{"compound": "the gas-phase dissociative electron attachment e⁻ + In(CF3)2 → In(CF3)⁻ + CF3", "method": "PBE0-D3(BJ)//ωB97X-D3(BJ)", "remark": "not checked against measurements", "thermochemical threshold at 0 K [eV]": 0.03}
{"compound": "formation of Mo(CH3O)(OH)F2 from MoO2F2 and CH4 via gas-phase addition", "method": "PW6B95-D3(BJ)//ωB97X-D3(BJ)", "remark": "not checked against measurements", "enthalpy change of the reaction at 298 K [kJ/mol]": 142.2}
{"compound": "gaseous HfMe4", "system": "name: tetramethylhafnium", "method": "binary-encounter-Bethe (BEB) theory on Hartree-Fock orbitals with an ωB97M-V threshold", "remark": "not checked against measurements; Hartree-Fock's electronic state may differ from DFT's", "ionization rate constant Kiz for Maxwellian electrons at Te = 2 eV [m³/s]": 5.7e-16, "ionization rate constant Kiz for Maxwellian electrons at Te = 3 eV [m³/s]": 4.3e-15, "ionization rate constant Kiz for Maxwellian electrons at Te = 5 eV [m³/s]": 2.6e-14, "ionization rate constant Kiz for Maxwellian electrons at Te = 10 eV [m³/s]": 1.3e-13}
{"compound": "vapor-phase elimination of atomic F from Si(SiH3)F2 to give Si(SiH3)F", "method": "ωB97M-V//ωB97X-D3(BJ)", "remark": "not checked against measurements", "bond dissociation energy (BDE) at 0 K [eV]": 5.27}
{"compound": "sinoite (Si2ON2)", "system": "iron substituting for silicon", "method": "r²SCAN with HSE06 band edges", "remark": "this method missed its lab check on levels", "E_ZPL (electron capture, initial charge 0) [eV]": 4.88, "structural relaxation energy after a defect of charge 0 captures an electron [eV]": 0.80, "mean phonon energy of the q → q − 1 electron-capture transition with q = 0 [meV]": 104, "lower bound on the HR factor for electron capture at charge 0": 7.7, "classical NMP barrier (e⁻ capture, initial charge state 0) [eV]": 5.20, "full width at half maximum of the emission band at 300 K for electron capture at charge 0 [eV]": 0.69}
{"compound": "gaseous MgCpBr⁺", "system": "doublet, cation of: bromo(cyclopentadienyl)magnesium", "method": "ωB97X-D3(BJ)", "distance from the Mg centre to the nearest ligand C atom [Å]": 2.431, "maximum centre-to-ligand Mg–C distance [Å]": 2.458, "Mg–Br distance [Å]": 2.272, "Br–Mg–Cg angle (Cg = Cp ring centroid) [deg]": 179}
{"compound": "MgF2(110)", "system": "reaction Mg* + PMe3(g) → Mg(PMe3)* at a top Mg atom (originally bonded to 5 F), 1.58 nm² cell", "method": "HSE06-D3(BJ)//r²SCAN+rVV10", "remark": "not checked against measurements", "energy change on ligand uptake [eV]": -1.51}
{"compound": "gas-phase reaction WCp2H2 → WCpH2 + Cp", "method": "a collision-limit estimate on PBE0-D3(BJ)", "remark": "not checked against measurements; a ground state's spin is unsure", "maximum possible log10 k∞ at 200 °C, k∞ in s⁻¹": -35.3, "maximum possible log10 k∞ at 300 °C, k∞ in s⁻¹": -25.3, "maximum possible log10 k∞ at 400 °C, k∞ in s⁻¹": -18.2}
{"compound": "bare Ru(0001)", "system": "reaction Ru(tmm)(CO)3 → C7H5O3Ru* + H* (by C-H scission; Ru(tmm)(CO)3 = tricarbonyl(trimethylenemethane)ruthenium) at a full inhibitor layer of acetylacetone (enol) (bound by Hacac → C5H7O2* + ½ H2; 2.5 per nm²), 1.57 nm² cell", "method": "rev-vdW-DF2//r²SCAN+rVV10", "remark": "not checked against measurements", "ETS relative to the separated reactants [eV]": 1.42, "activation energy Ea referenced to the adsorbed state [eV]": 1.89, "ΔE‡ shift of the TS level by the inhibitor (inhibited − uninhibited, best site on each) [eV]": 4.45, "reaction energy from the separated reactants to the adsorbed products [eV]": 0.62}
{"compound": "dissociative attachment of a free electron to GeH3F (gas phase, products GeH3⁻ and F)", "method": "CCSD(T)//ωB97X-D3(BJ)", "remark": "not checked against measurements", "thermochemical threshold at 0 K [eV]": 3.77}
{"compound": "fcc Cu Σ11 (332)[1-10] symmetric tilt grain boundary containing Ag solute", "system": "A = 1.20 nm² per solute", "method": "DFT-r2SCAN", "remark": "not checked against measurements", "surface segregation energy from a substitutional site in bulk Cu, solute at its most stable site on either fracture surface (negative if bound) [eV]": -0.76}
{"compound": "an O vacancy in amorphous In-Zn oxide (In:Zn = 1:3)", "system": "153-atom sample no. 4", "method": "r²SCAN + transition-state theory", "remark": "a learned potential made the glass; not checked against measurements", "common logarithm of the defect's effective diffusion coefficient in cm² s⁻¹, 100 °C, EF = EC, trapping at charge 0 included": -18.9, "common logarithm of the defect's effective diffusion coefficient in cm² s⁻¹, 200 °C, EF = EC, trapping at charge 0 included": -15.5, "common logarithm of the defect's effective diffusion coefficient in cm² s⁻¹, 300 °C, EF = EC, trapping at charge 0 included": -13.4, "common logarithm of the defect's effective diffusion coefficient in cm² s⁻¹, 400 °C, EF = EC, trapping at charge 0 included": -11.9}